orthorhombic BiAuNa$_{2}$ (space group Cmcm, orthorhombic); BEEF-vdW; formation energy: -0.4 eV per atom
tetragonal ordered MgZr$_{0.5}$Ti$_{0.5}$ (space group P4mm, tetragonal); HSE06; formation energy: 0.0 eV per atom
tetragonal Ga$_{2}$ZnIr$_{3}$ (space group P4/mmm, tetragonal); HSE12s; density of states within about 0.2 eV of the Fermi level: 0.139 states/eV per atom
hexagonal SnHgSr (space group P6$_{3}$mc, hexagonal), uniaxial strain ∥ [0001]: +2%, transverse dimensions constant; PBEsol; density of states within about 0.2 eV of the Fermi level: 0.159 states/eV per atom; energy relative to the unstrained cell: 1.711 meV/atom; uniaxial stress, positive in tension: 0.921 GPa